DFT results

perovskite GdTiO<sub>3</sub>; r2SCAN+U; theoretical minimum direct band gap 1.14 eV
CdTe<sub>3</sub> (cadmium telluride) [Cc, monoclinic]; HSE06; theoretical minimum direct band gap 1.09 eV
ZrGe<sub>2</sub>O<sub>6</sub> [P-31m, trigonal]; HSE06; theoretical minimum direct band gap 5.50 eV
trigonal Re<sub>2</sub>SnO<sub>6</sub> [P-31m, #162]; HSE06; theoretical minimum direct band gap 1.15 eV; theoretical band gap in the presence of spin-orbit coupling 0.67 eV